V20PTe15 [Pm, No. 6]
functional: PBEsol
ΔEf: -0.34 eV/atom

LaYO2(O2) [P21/m]
functional: HSE06
calculated band gap: 5.23 eV

Li2FeCrO4 [Imma, No. 74]
functional: r²SCAN+U
maximum local magnetic moment: 3.97 μ_B
saturation magnetization: 0.33 T
FM stabilisation energy against the most favourable competing order: -46 meV per magnetic atom

(11-20) CuTiSe2 surface [R3m, No. 160]
functional: r2SCAN
surface energy: 0.38 J/m2

(151) Nd3Ni2In2Sn5 surface [Cmmm, No. 65], without spin polarization
functional: r2SCAN
surface energy: 0.80 J/m2

B2 LuIr [Pm-3m, No. 221]
functional: r2SCAN
square root of the Fermi-surface average of v_F²: 5.65 10⁵ m/s
intraband plasma frequency for a-axis polarisation: 3.94 eV
unscreened plasma frequency along b: 3.94 eV
unscreened plasma frequency along c: 3.94 eV

Sc6Hf4C8Bi [P2/m, No. 10]
functional: r2SCAN
remark: the magnetic order is undecided
maximum local magnetic moment: 0.07 μ_B
saturation magnetization: 0.04 T
magnitude of the spin polarization at the Fermi level: 5 %

NiAg6Au17 [P-62m, No. 189]
functional: r2SCAN
remark: the magnetic order is undecided
total magnetic moment per atom: 0.01 Bohr magnetons per atom